Computed values

crystal & space group & case & functional & remark & result & measured \\
\hline
vacancy-ordered double perovskite Cs2TeCl6 & Fm-3m & - & GGA-PBE & - & mean electron effective mass 0.74 electron masses & - \\
KLiNb$_{2}$O$_{6}$ & R3m, No. 160 & under biaxial strain of -1.6% in the (0001) plane & GGA-PBE & - & mean electron effective mass 1.82 electron masses & - \\
K2TeOF4 & Cmcm & at 20 GPa & GGA-PBEsol & - & calculated band gap 3.87 eV & - \\
orthorhombic BiNbTe4 & No. 74 & under biaxial strain of +1% in the (010) plane & GGA-PBEsol & - & volume 32.7 Å³ per atom & - \\
Pt$_{4}$Mn$_{3}$Al & Im-3m, No. 229 & - & r²SCAN & not the ground state & density of states within about 0.2 eV of the Fermi level 0.482 states/eV per atom; spin polarisation near the Fermi level -16.20 %; largest spin moment on one atom 4.099 μB & - \\
Na4CdTl3 & P-4m2 & -3% biaxial strain in the (100) plane & revPBE & - & density of states within about 0.2 eV of the Fermi level 0.288 states/eV per atom; energy relative to the unstrained cell 6.703 meV/atom; mean in-plane stress, positive in tension -1.374 GPa & - \\
Li$_{2}$Mn$_{3}$SeO$_{8}$ & R-3m, No. 166 & - & PBE+U & - & largest spin moment on one atom 4.140 μB & - \\
Li$_{5}$AgCl$_{6}$ & P-3m1, No. 164 & uniaxial strain ∥ [1-100]: -3% & GGA-PBEsol & - & mean transverse strain 0.825 % & - \\
Zn4SSeTe2 & No. 156 & - & GGA-PBEsol & - & volume 24.2 Å³ per atom & - \\
MnFe$_{2}$Co$_{2}$Ni$_{7}$ & P-4m2, No. 115 & - & MEAM (force field) & - & elastic constant C44 103.8 GPa; Poisson's ratio (Hill average) 0.303; longitudinal speed of sound in a polycrystal 5.945 km/s; transverse speed of sound in a polycrystal 3.162 km/s; elastic Debye temperature 469.3 K & - \\
zincblende silver monochloride & - & uniaxial strain ∥ [110]: +2% & GGA-PBE & - & density 4.288 g/cm³; mean distance to the nearest neighbour 2.619 Å; shortest distance from Ag to its first shell of neighbours 2.619 Å; longest distance from Ag to its first shell of neighbours 2.627 Å; mean transverse strain -0.905 % & unstrained AgCl (Fm-3m): density 5.56 g/cm³ (single crystal, 293 K) \\
Li$_{2}$AgBi & Fm-3m, No. 225 & in the unit cell of Li$_{2}$AgSn & LDA & - & bulk modulus 85 GPa & - \\